Calculated properties

- HfZrTiSe6 [P3m1]: r2SCAN meta-GGA volume 21.5 Å3/atom
- CdHgZnS3 [P3m1]: DFT (PBEsol) volume 23.0 Å3/atom
- hafnium germanate [P-4m2], fixed HfZrO4 cell: HSE06@PBE theoretical bandgap energy 1.21 eV
- In3AlP4 [P-43m]: r2SCAN meta-GGA a 5.794 Å, density 4.229 g/cm³, mean nearest-neighbour (NN) spacing 2.452 Å, shortest center-to-vertex distance in the P coordination polyhedron 2.394 Å, distance from P to its farthest first-shell neighbor 2.549 Å
- ordered Ge1.5Si1.5N4 [R-3m]: PET-OMat-S (machine-learned potential) volume 9.3 Å3/atom
- Mg6FeNiO8 [Fm-3m]: DFT (PBE) (remark: not the ground state) largest single-site spin moment (m_max) 3.417 μB
- TaVSn2S6TeSe [P3m1], biaxially strained by +2.4% in the (0001) plane, cell otherwise fixed: rVV10 mean nearest-neighbour (NN) spacing 2.592 Å, shortest center-to-vertex distance in the S coordination polyhedron 2.387 Å, distance from S to its farthest first-shell neighbor 2.623 Å
- La2TaNbO8 [P2], +1% uniaxial strain along [001]: PBE0 theoretical bandgap energy 5.83 eV
- Pb4SSeTe2 [Pm], at 0.5 gigapascals: DFT (PBE) hole effective mass m_h* harmonically averaged over directions 0.330 m₀
- KLaPt2Sb2 [Pmm2], -1% biaxial strain in the (001) plane: DFT (PBE) distance from K to its farthest first-shell neighbor 3.501 Å, strain component in the direction normal to (001) 0.916 %
- Ti3Co3Ge2Si [P-62m]: DFT (PBEsol) net magnetization 0.03 μ_B/atom
- Li2NiAs2 [Cmcm]: r2SCAN meta-GGA density of states within about 0.2 eV of the Fermi energy 0.226 states/eV per atom
- Ir2Pd2GeSi [P3m1], under biaxial strain of +1% in the (10-10) plane: DFT (PBE) lattice constant c 6.263 Å, density 12.61 g/cm³, mean nearest-neighbour (NN) spacing 2.470 Å, shortest center-to-vertex distance in the Ge coordination polyhedron 2.458 Å, distance from Ge to its farthest first-shell neighbor 2.574 Å, strain component in the direction normal to (10-10) -1.192 %
- Si7Ge4Sn3 [Cm]: optB88-vdW lowest zone-centre optic mode frequency (negative when imaginary) 51.37 1/cm
- ordered Sn0.5Ge0.25Si0.25 [Pmm2], under biaxial strain of +2% in the (001) plane: PET-OMat-S (machine-learned potential) (remark: without LO-TO splitting) highest optical phonon frequency at Γ 315 1/cm
- TbNi2Al10 [Cmcm]: DFT (PBE) volume 15.9 Å3/atom
- Mg2HgZnO4 [P4/mmm]: MACE-MPA-0 (machine-learned potential) lowest zone-centre optic mode frequency (negative when imaginary) -41.34 1/cm
- Co3NiSi8 [Pmmm]: DFT-LDA theoretical bandgap energy 0.00 eV
- Hg6Sb3As [R-3m]: SevenNet-l3i5 (machine-learned potential) (remark: without LO-TO splitting) highest optical phonon frequency at Γ 91 1/cm
- CsGeI2Br [Pmmm], uniaxially strained by +2% along [100]: PET-MAD-S 1.6 (machine-learned potential) volume 39.8 Å3/atom
- CuNiSn2 [P-3m1], fixed AgNiSn2 cell: DFT (PBE) theoretical bandgap energy 0.00 eV
- Ga6AlP2As5 [R3m]: DFT-LDA electron band mass 0.06 m₀
- CdNiPCl [I-4m2]: RPBE volume 20.3 Å3/atom
- Fe3Co2Ni [P-3m1]: MACE-MPA-0 (machine-learned potential) Voigt–Reuss–Hill shear modulus 77.84 GPa, Hill Young's modulus E_H 205.6 GPa, single-crystal elastic constant C11 337.4 GPa, single-crystal elastic constant C12 134.3 GPa, single-crystal elastic constant C13 99.49 GPa, single-crystal elastic constant C33 377.4 GPa